{"formula": "SnPbGe2", "sg": "Pmm2", "xc": "PBEsol", "N(E) within ~0.2 eV of EF [states/eV per atom]": 0.192, "⟨vF⟩ [10⁵ m/s]": 5.676}
{"formula": "K2VNbO6", "sg": "P4/mmm", "xc": "SevenNet-0 (machine-learned potential)", "remark": "without LO-TO splitting", "ω_max(Γ) [cm^-1]": 789}
{"formula": "LiCdF3", "sg": "Pm-3m, #221", "xc": "PET-MAD-S 1.6 (machine-learned potential)", "atomic volume [Å³ per atom]": 16}
{"formula": "Na2BaSi4", "sg": "Ima2, #46", "xc": "HSE03", "calculated band gap [eV]": 1.4}
{"formula": "TiVMoN3", "sg": "P3m1", "xc": "SevenNet-0 (machine-learned potential)", "G_Hill [GPa]": 65.74, "Young's modulus (Voigt–Reuss–Hill average) [GPa]": 185.6, "elastic stiffness c11 [GPa]": 454.1, "elastic stiffness c12 [GPa]": 325.6, "elastic stiffness c13 [GPa]": 298.2, "elastic stiffness c33 [GPa]": 402.7}
{"formula": "HfSe2", "case": "sheet", "xc": "SCAN", "E_vac − E_VBM [eV]": 5.9}
{"formula": "Ni2SiAl", "sg": "P4/mmm", "xc": "LDA", "remark": "without LO-TO splitting", "ω_max(Γ) [cm^-1]": 374}
{"formula": "ordered W0.5Mo0.5Al5", "sg": "P312, #149", "xc": "PET-OMat-S (machine-learned potential)", "atomic volume [Å³ per atom]": 15}